Calculated properties

compound	symmetry	system	functional	remark	result
ZrTi4Ir	C2/m	(100) surface, 16.1 Å film	rev-vdW-DF2	-	vacuum work function 3.45 eV
ordered HfTa0.5Nb1.5C3	P-3m1, no. 164	neutral V_Hf center, 36-atom supercell, referenced to the pure elements	r2SCAN+SOC	doubtful: it includes the strain energy of another functional's geometry	defect formation enthalpy ΔH_f 6.46 eV
Cs2KZrOF5	I4mm	neutral F vacancy (6-fold site), 30-atom cell, from the pure elements	HSE06 hybrid DFT	doubtful: it includes the strain energy of another functional's geometry	defect formation enthalpy ΔH_f 6.56 eV
Al2TiCl8	C2/c, no. 15	neutral V_Ti center, 44-atom supercell, referenced to the pure elements	rVV10	-	defect formation enthalpy ΔH_f 0.95 eV
alpha-VBiPbO5	-	-	r2SCAN meta-GGA	-	calculated largest gap near E_F 3.183 eV; calculated E_LUMO − E_HOMO 3.183 eV
AlCu8	-	film with its surfaces parallel to the (100) planes, parent-cubic {110} orientation, with a thickness of about 8 Å	DFT-LDA	doubtful	vacuum work function 4.86 eV
Zn6Cu2Mn	C2/m, no. 12	(010) surface, 5.7 Å thin film	HSE12	not the ground state; doubtful: it includes the strain energy of another functional's geometry	E_surf 1.09 J m-2
AgMo7	P4/mmm, no. 123	neutral C_i center, Mo-rich limit, 32-atom supercell	SevenNet-0 (machine-learned potential)	-	defect formation enthalpy ΔH_f 0.07 eV
ZrP2O6F2	P-3m1, no. 164	two-dimensional (2D) nanosheet, thickness of 3 layers	r2SCAN-L	-	E_vac − E_CBM 3.48 eV
VNi2Zn	P4/mmm	(110) surface, 5.4 Å film	mBEEF	doubtful: it includes the strain energy of another functional's geometry	E_surf 2.23 J m-2
PbTi2O5	Pmmn	(100) surface, 3.7 Å film	HSE06 hybrid DFT	-	ionization potential 7.39 eV
Hf3PdCoSi4	Cm, no. 8	-	rMS-RPBEl	doubtful: it includes the strain energy of another functional's geometry	Co2Hf3Si4–Pd2Hf3Si4 mixing energy (C2/m endmembers as reference) 19.42 meV atom⁻¹